First-principles data

Formula, Symmetry, Case, Functional, Remark, Lowest principal value of the saddle's elastic dipole less the ground state's orientation average (positive if it expands the crystal) [eV], Middle principal value of the saddle's elastic dipole less the ground state's orientation average (positive if it expands the crystal) [eV], Highest principal value of the saddle's elastic dipole less the ground state's orientation average (positive if it expands the crystal) [eV]
aluminum, #225, "V_Al-mediated Ta_Al diffusion, path: the lowest for long-range travel", RPBE, the same calculation in PBEsol missed its lab check, -3.9, -1.1, 6.8
MnP-type nickel monosilicide, -, "V_Ni-mediated Pt_Ni diffusion, path: the lowest for long-range travel along one line", r²SCAN, a rival form or path lies close; not checked against measurements, 0.3, 3.5, 6.6
3C-silver, -, "hydrogen diffusing interstitially, path: the lowest for long-range travel", PBEsol, a rival form or path lies close; this method missed its lab check, 0.2, 2.0, 2.0
ordered Hf0.5Zr0.5O2, #7, "aluminum diffusing interstitially, an ordered alloy, path: the lowest for long-range travel along one line, charge +3", HSE06, a rival form or path lies close; not checked against measurements, -14.2, -6.2, 9.4